DFT results

When Ga1 Ni8 Pt3 (space group Cm) is calculated with r2SCAN, the density of electronic states at ε_F is 0.82 per eV per atom.
When Pt2B (space group Pnnm) is calculated with r2SCAN, the absorption cross section per particle volume (C_abs/V) for a small sphere immersed in water, 400 to 700 nm is 13 μm²/μm³ and the absorption cross section per particle volume (C_abs/V) for a small sphere immersed in water, 700 to 1350 nm is 7.4 μm²/μm³.
When Co1 La5 Si2 (space group Pbam) is calculated with r2SCAN, the mean atoms-in-molecules (AIM) basin volume for La is 25.9 Å³, the mean atoms-in-molecules (AIM) basin volume for Co is 26.4 Å³ and the mean atoms-in-molecules (AIM) basin volume for Si is 34.5 Å³.
When LaPdAg2 (space group Cmcm) is calculated with r2SCAN, the occupation n_5d per La atom is 2.2, the normalized first moment of the occupied La 5d projected density of states about E_F is -2.43 eV, the occupation n_4f per La atom is 0.2, the normalized first moment of the occupied La 4f projected density of states about E_F is -2.42 eV, the occupation n_4d per Pd atom is 9.4 and the normalized first moment of the occupied Pd 4d projected density of states about E_F is -2.90 eV.
When Ba4 O12 Sc1 U3 (space group C2/m) is calculated with r²SCAN+U, the m*_DOS (electrons) is 2.4 mₑ, the effective conduction band density of states (300 K) is 9.5e+19 per cm³, the splitting between the lowest CB and the next like-spin CB is 0.03 eV, the separation between E_c↑ and E_c↓ is 0.20 eV, the hole effective mass is 14 mₑ and the density-of-states mass m_d* for holes is 5.4 mₑ.
We ran r²SCAN+rVV10 on La4 S2 Sb1 Te1 (space group Imma) and found that its interband ε_2 at 3 eV is 6.6 and its interband ε_2 at 5 eV is 7.2.
We ran r2SCAN on cuprorivaite (CaCuSi4O10) and found that its elastic stiffness C11 is 227 GPa, its elastic stiffness C12 is 98.8 GPa, its elastic stiffness C13 is 63.2 GPa, its elastic stiffness C33 is 135 GPa, its elastic stiffness C44 is 23.9 GPa and its elastic stiffness C66 is 64.6 GPa.
We ran r2SCAN on BaH(OH) (space group P4/nmm) and found that its mean Bader effective charge Q_B of Ba is 1.52 e, its mean Bader effective charge Q_B of O is -1.35 e and its mean Bader effective charge Q_B of H is -0.09 e.
We ran r2SCAN on F7 Hg1 Tl1 Zr1 (space group Cmcm) and found that its energy above the convex hull is 14 meV atom⁻¹, its cohesive energy is 4.36 eV atom⁻¹, its volumetric mass density is 6.22 g/cc and its formation energy with SOC is -2.889 eV atom⁻¹.
We ran r²SCAN+rVV10 on In2 S2 Se1 (space group P-3m1) and found that its ratio of bulk to shear moduli (K/G) is 1.84, its longitudinal wave speed c_L is 3.64 km/s, its transverse wave speed c_T is 2.04 km/s, its average speed of sound is 2.28 km/s, its T_Debye is 236 K and its κ_min is 0.52 W/(m K).
We ran r2SCAN on AuCu3-type ScIn3 (space group Pm-3m) and found that its elastic stiffness C11 is 99.5 GPa, its elastic stiffness C12 is 47.3 GPa and its elastic stiffness C44 is 20.6 GPa.
We ran r2SCAN on Ba2 Ge1 Pd4 Sb3 (space group P-4m2) and found that its EFG tensor eigenvalue V_zz for Ba is 1.33 ×10²¹ V/m², its EFG asymmetry parameter η at the Ba site is 0.64, its magnitude of e²qQ/h at the Ba site is 7.61 MHz, its highest Ba NQR frequency is 4.06 MHz, its EFG tensor eigenvalue V_zz for Ge is -11.5 ×10²¹ V/m² and its EFG asymmetry parameter η at the Ge site is 0.00.